{"formula": "C (carbon)", "sg": "#227", "case": "Li interstitial (Li_i)", "xc": "r2SCAN", "nearest-neighbour Li–C distance, charge state 0 [angstrom]": 1.62}
{"formula": "beta-silicon carbide", "case": "Li dopant on a Si site (Li_Si)", "xc": "HSE06", "nearest-neighbour Li–C distance, charge state +1 [angstrom]": 2.10, "displacement of Li from the lattice site in charge state +1 [angstrom]": 0.09, "nearest-neighbour Li–C distance, charge state 0 [angstrom]": 2.08, "displacement of Li from the lattice site in charge state 0 [angstrom]": 0.01, "nearest-neighbour Li–C distance, charge state -1 [angstrom]": 1.99, "displacement of Li from the lattice site in charge state -1 [angstrom]": 0.06}